{"formula": "clean TiN(100)", "case": "reaction MoO2Cl* → MoO2* + Cl* (further dissociation; following MoO2Cl2 → MoO2Cl* + Cl*; the grafted Mo is bonded to one N and one Ti of the surface), 1.16 nm² simulation cell", "xc": "rev-vdW-DF2//r²SCAN+rVV10", "remark": "not checked against measurements; other bonds change too", "activation barrier [eV]": 1.13, "reverse barrier [eV]": 0.20}
{"formula": "m-ZrO2(-111) surface hydroxylated with 4.5 bridge-bonded OH per nm²", "case": "reaction O-Zr(NMe2)3* → O-Zr(NMe2)(NMeCH2)* + HNMe2 (hydrogen transfer between ligands; following O-H* + Zr(NMe2)4 → O-Zr(NMe2)3* + HNMe2; the grafted Zr is bonded to two O of the surface), 1.33 nm² simulation cell", "xc": "r²SCAN+rVV10", "remark": "not checked against measurements", "activation barrier [eV]": 1.59, "reverse barrier (from the adsorbed products) [eV]": 0.61, "overall barrier (largest rise from any state to a later one, desorption included) [eV]": 2.22}
{"formula": "F-terminated Si0.5Ge0.5(100)-(2×1) surface with one F per dimer atom", "case": "etch step (*Ge)2(*GeF)SiF + HF(g) → (*Ge)2SiF2 + *GeHF (HF breaking the Si-Ge dimer bond), initial bond lengths at one Si site: Si–F 1.59 Å, Si–Ge 2.38, 2.39, 2.46 Å, cell area 1.22 nm²", "xc": "HSE06-D3(BJ)//r²SCAN+rVV10", "remark": "r2SCAN+rVV10 missed its lab check on barriers; one random arrangement of the alloy", "activation barrier (from the adsorbed state) [eV]": 1.36, "transition-state energy (relative to the separated reactants) [eV]": 1.04, "reverse barrier [eV]": 2.49}
{"formula": "clean W(110)", "case": "reaction Mo(NtBu)2(NMe2)2 → C12H29MoN4* + H* (by C-H scission; Mo(NtBu)2(NMe2)2 = bis(tert-butylimido)bis(dimethylamido)molybdenum), 1.48 nm² periodic slab model", "xc": "rev-vdW-DF2//r²SCAN+rVV10", "remark": "r2SCAN+rVV10 missed its lab check on barriers", "activation barrier (from the adsorbed state) [eV]": 0.39, "transition-state energy (relative to the separated reactants) [eV]": -4.44}